DFT results

[PBE0] In2GaAlSb2As2 (Pmm2) (remark: doubtful: it includes the strain energy of another functional's geometry): energy of mixing ΔE_mix (reference states: In2GaAlSb4 and In2GaAlAs4, both in space group Pmm2) = 29.30 meV per atom
[PBEsol] MnCoFe5Ni (P4/mmm): E_form = 0.07 eV atom⁻¹
[PBE] LiInO2 (I41/amd), (100) surface, 4.3 Å film (remark: doubtful: it includes the strain energy of another functional's geometry): E_surf = 0.62 J/m²
[PBEsol] aluminum nitride, two-dimensional crystal: electron affinity (EA) = 2.44 eV
[r2SCAN] magnesium telluride (I4/mmm, #139), +1.5% biaxial strain in the (001) plane: computed max. energy gap near EF = 0.834 eV, computed energy separation between the highest filled and lowest empty states = 0.834 eV [lab value: unstrained MgTe (phase not stated): band gap = 3.5 eV (approximate)]
[r²SCAN+D3(BJ)] Bi3SbTe6 (Cm, #8), two-dimensional crystal, 2-layer-thick film (remark: doubtful): ionisation energy = 5.13 eV
[WC] (100)-oriented MoRuNi surface (C2/m, #12), thickness t = 9.3 Å: mean density of states in a window of roughly ±0.2 eV centred on EF = 1.039 states/eV per atom
[rev-vdW-DF2] (010)-oriented TaW surface (P2/m, #10), thickness t = 11.3 Å: work function φ = 4.97 eV
[HSE06] (010)-oriented TiSnO4 surface (Cmmm, #65), thickness t = 13.3 Å: electron affinity (EA) = 4.97 eV
[PBE] ordered Mg0.8Zn0.2O (Immm, #71): computed max. energy gap near EF = 3.388 eV, computed energy separation between the highest filled and lowest empty states = 3.388 eV
[SevenNet-0 (machine-learned potential)] YAl4N5 (I4/m, #87): atomic volume = 9.9 A^3/atom
[PBE+D3(BJ)] TaWS2Se2 (P3m1), Sb substituting for S (next to 3 Ta), 1 in 8 (remark: doubtful: the average over energy may be far from the value at the Fermi level itself, and can even change the other way): mean density of states in a window of roughly ±0.4 eV centred on EF = 0.357 states/eV per atom
[HSE06] HfPtSSe3 (Pm, #6), two-dimensional crystal, 2-layer-thick film (remark: doubtful): electron affinity (EA) = 4.63 eV
[PBE+D3(BJ)] InGa3S4 (P3m1), Zn substituting for Ga (site 1 of 3), 1 in 12 (remark: doubtful: the moment doesn't fit the electron count, so bands are partly filled on this k-mesh): computed max. energy gap near EF = 0.910 eV, computed energy separation between the highest filled and lowest empty states = 0.000 eV
[PET-OMat-S (machine-learned potential)] NiIrSi2 (Pmn2_1, #31) (remark: without LO-TO splitting): highest Γ-point phonon frequency = 456 1/cm
[PBE] (110)-oriented NbCoPb surface (F-43m, #216), thickness t = 4.2 Å: E_surf = 1.56 J/m²
[r²SCAN+D3(BJ)] NbW2MoS8 (Cm, #8): E_form = -1.07 eV atom⁻¹
[WC] (001)-oriented lanthanum niobate surface (I4_1/a, #88), thickness t = 5.7 Å: ionisation energy = 6.62 eV
[r2SCAN] RuB2-type osmium diboride, molybdenum-on-osmium substitution (MoOs), 1 out of 8: mean density of states in a window of roughly ±0.4 eV centred on EF = 0.182 states/eV per atom
[LDA] Cu2Al5 (P-1), (010) surface, 5.7 Å film: E_surf = 1.14 J/m²
[PBE] (10-10)-oriented ScAl3O6 surface (P-3m1, #164), thickness t = 5.4 Å: ionisation energy = 6.44 eV
[PET-OMat-S (machine-learned potential)] ordered Sn0.2Ge0.4Si0.4 (Cm, #8), arsenic-on-silicon substitution (AsSi) (site 3 of 4), 1 out of 12: energy of substitution = 0.08 eV
[r2SCAN] lanthana (C2/m, #12), nitrogen-on-oxygen substitution (NO) (4-fold site), (10-10)-oriented, in-plane biaxial strain of -2.4%, 1 of 24 sites doped (remark: doubtful: it includes the strain energy of another functional's geometry): energy of substitution = 5.69 eV
[PBEsol] ScInO3 (R3c, #161): second-order elastic constant C44 = 71.22 GPa, Poisson's ratio (Voigt–Reuss–Hill average) = 0.323, vL (polycrystal) = 6.898 km/s, polycrystalline shear wave velocity = 3.528 km/s, elastic Debye temperature θD = 511.2 K